Computed values

r2SCAN gives Al2Li2MgS5 (P2_1, monoclinic) a formation energy from the elements of -1.50 eV atom⁻¹.

the study of doping limits (r2SCAN+rVV10, against HSE06's band edges) gives K4Se4Sn (P-43n, cubic) an n-type doping limit below the conduction band minimum of -0.05 eV.